Computed values

Q: What does r2SCAN give for S on O's site next to interstitial H in monoclinic HfO2 in P21/c (charge +3, at a 3-fold site of O, C1 symmetry, local vibrational mode: the highest of 2, mainly a stretch of O-H)?
A: The share of the mode's kinetic energy (on the defect's H) is 0.94 and the share of the mode's kinetic energy (on an O 0.98 Å from the defect's H) is 0.06.

Task: estimate the r2SCAN result for Si on Ga's site next to interstitial N in wurtzite GaN in P63mc (charge 0, Cs symmetry, local vibrational mode: the 3rd highest of 11, mostly of atoms other than the defect's N and Si).
Answer: share of the mode's kinetic energy (on an N 1.45 Å from the defect's N) 0.87, share of the mode's kinetic energy (on a nearby Ga, the higher in share of 2 such) 0.04 and share of the mode's kinetic energy (on a nearby Ga, the lower in share of 2 such) 0.04

Task: estimate the r2SCAN result for B on Si's site next to Ti on Si's site in beta-Si3N4 in P63/m (charge -1, Cs symmetry, local vibrational mode: the highest of 3, mostly of atoms other than the defect's B, in a phonon gap).
Answer: share of the mode's kinetic energy (on an N 1.61 Å from the defect's B) 0.03

Q: What does r2SCAN give for a N<sub>Si</sub> center in silicon-I (charge -1, C3v symmetry, local vibrational mode: the only one, 2-fold degenerate)?
A: The share of the mode's kinetic energy (on the defect's N) is 0.78, the share of the mode's kinetic energy (on a Si 1.83 Å from the defect's N, the highest in share of 3 such) is 0.07, the share of the mode's kinetic energy (on a Si 1.83 Å from the defect's N, the 2nd highest in share of 3 such) is 0.07 and the share of the mode's kinetic energy (on a Si 1.83 Å from the defect's N, the 3rd highest in share of 3 such) is 0.07.